Simulation summary

With DFT-r2SCAN, we obtain for Sc2AlN (C2/c, no. 15) an orbital-resolved DOS at EF for Sc 3d (eV⁻¹ per Sc atom) of 0.53, an orbital-resolved DOS at EF for Al 3p (eV⁻¹ per Al atom) of 0.15 and an orbital-resolved DOS at EF for N 2p (eV⁻¹ per N atom) of 0.018. Calculations on YV6Sn6 (P6/mmm, no. 191) with DFT-r2SCAN yield a resistivity–mean free path product along the worst axis of 55.5 ×10⁻¹⁶ Ω m². With r2SCAN+rVV10, we obtain for PbAl2Cl8 (C2/c, no. 15) an energy above the hull (EAH) of 20 meV per atom, an atomization energy per atom of 3.65 eV atom⁻¹, a D_calc of 3.01 g/cm^3 and a spin-orbit-corrected formation energy per atom of -1.703 eV atom⁻¹. With r2SCAN+U+rVV10, we obtain for RbScVCl6 (P-31c, no. 163) an electron band mass of 28.00 m_e. Calculations on Rb3Cu3As2 (R-3m, no. 166) with r2SCAN+rVV10 yield a bandgap pressure coefficient αP of 9.0 meV/GPa, a calculated band gap volume deformation potential of -0.24 eV, a calculated logarithmic volume derivative of the minimum direct bandgap of -0.24 eV and an inverse volume compressibility of 26.8 GPa. With DFT-r2SCAN, we obtain for zircon-type HoAsO4 a bulk modulus of 148 GPa. With DFT-r2SCAN, we obtain for LaCu2PuO2S2 (P4mm) an on-site magnetic moment m_Pu of 4.31 Bohr magnetons and an on-site magnetic moment m_O of -0.02 Bohr magnetons. With r2SCAN+rVV10, we obtain for BaZnOTe (P63mc, no. 186) a Ba-site Vzz of 12.8 ×10²¹ V/m², a ηQ(Ba) of 0.00, a magnitude of CQ(Ba) of 72.9 MHz, a highest pure quadrupole resonance frequency of barium of 36.5 MHz, a Zn-site Vzz of -7.28 ×10²¹ V/m² and a ηQ(Zn) of 0.00. With DFT-r2SCAN, we obtain for Ba4SrAg2 (P21/m, no. 11) an orbital-resolved DOS at EF for Ba 5d (eV⁻¹ per Ba atom) of 1.02, an orbital-resolved DOS at EF for Sr 4d (eV⁻¹ per Sr atom) of 0.68 and an orbital-resolved DOS at EF for Ag 4d (eV⁻¹ per Ag atom) of 0.026. With DFT-r2SCAN, we obtain for Cr4Rh5Ir4 (I4/m, no. 87) a Cr-site Vzz of -0.87 ×10²¹ V/m², a ηQ(Cr) of 0.36, a magnitude of CQ(Cr) of 3.14 MHz and a highest pure quadrupole resonance frequency of chromium of 1.60 MHz. With DFT-r2SCAN, we obtain for Ba2Ga4AlGe3 (P-4m2, no. 115) a plasma energy ħω_p of 4.66 eV, a Fermi velocity vF (rms) of 7.58 ×10⁵ m/s, a resistivity–mean free path product (ρλ) of 20.0 ×10⁻¹⁶ Ω m², a lowest plasma frequency ωp of 1.39 eV, a Drude plasma energy (maximum over directions) of 5.62 eV and a product of resistivity and electron mean free path along the most favourable axis of 14.2 ×10⁻¹⁶ Ω m². Calculations on Ta5Mn4Rh (P4/mmm, no. 123) with DFT-r2SCAN yield a DOS at EF with SOC of 0.37 per eV per atom and an E_coh with spin-orbit coupling of 5.75 eV atom⁻¹. Calculations on Ti11Rh9Pt4 (Cmmm, no. 65) with DFT-r2SCAN yield an average net Bader charge per Ti atom of 1.44 e, an average net Bader charge per Rh atom of -1.26 e and an average net Bader charge per Pt atom of -1.13 e. When Sn4SI6 (monoclinic) is measured, the density is 5.31 g/cm³ (directly measured density). Calculations on Sn4SI6 (C2/m, no. 12) with r2SCAN+rVV10 yield an energy above the hull (EAH) of 4 meV per atom, an atomization energy per atom of 2.86 eV atom⁻¹, a D_calc of 5.34 g/cm^3 and a spin-orbit-corrected formation energy per atom of -0.506 eV atom⁻¹. With DFT-HSE06, we obtain for YSnF7 (P21, no. 4) a calculated direct band gap of 7.50 eV, a calculated band-gap energy (incl. SOC) of 7.50 eV and a calculated spin-orbit-corrected direct band-gap energy of 7.50 eV. Calculations on MnNi6Ir2 (P-1, no. 2) with DFT-r2SCAN yield a Mn-site Vzz of -2.26 ×10²¹ V/m², a ηQ(Mn) of 0.20, a magnitude of CQ(Mn) of 18.0 MHz and a highest pure quadrupole resonance frequency of manganese of 5.36 MHz.